{"formula": "Rb₄Te₃Se", "sg": "Pm, No. 6", "xc": "r2SCAN", "density [g/cm³]": 4.292, "mean distance to the nearest neighbour [Å]": 3.166, "lattice constant a [Å]": 5.868, "lattice constant b [Å]": 4.818, "lattice constant c [Å]": 11.00, "β of the conventional cell [°]": 90.68}
{"formula": "Ti2N2BrI", "sg": "Pmm2", "xc": "rev-vdW-DF2", "density [g/cm³]": 4.672, "mean distance to the nearest neighbour [Å]": 2.245, "lattice constant a [Å]": 3.434, "lattice constant b [Å]": 3.952, "lattice constant c [Å]": 8.659, "mean distance from the Ti site to its 4 nearest neighbours [Å]": 2.012}